Computed values

| Compound | Space group | System | Theory | Remark | Result |
|---|---|---|---|---|---|
| BN | F-43m | recoiling B atom, bonded to 4 N, 184-atom cell at 0 K, kicked along [0.34 0.92 -1], 49° from pointing at a bonded neighbour, on a line that passes 0.6 Å from the B atom 2.5 Å ahead, one trajectory after a recoil of 74 eV | r²SCAN molecular dynamics | - | excess potential energy over the defect-free crystal at t = 22.65 fs 46.32 eV; excess potential energy over the defect-free crystal at t = 34.66 fs 53.49 eV; excess potential energy over the defect-free crystal at t = 51.6 fs 38.84 eV; excess potential energy over the defect-free crystal at t = 75.95 fs 43.78 eV; excess potential energy over the defect-free crystal at t = 115.38 fs 35.66 eV; excess potential energy over the defect-free crystal at t = 171.25 fs 29.48 eV |
| cubic GaP | F-43m | Ga knock-on, individual trajectory, 144-atom cell, T = 0 K, struck atom bound to 4 P atoms and given 9.95 eV of kinetic energy, directed about 3° from [-1-1-1] and 68° from the direction of a bonding partner, P atom 4.0 Å forward along the recoil axis at a lateral offset of 2.1 Å | r²SCAN | not checked against measurements | trajectory's peak potential energy above that of the defect-free crystal 8.92 eV |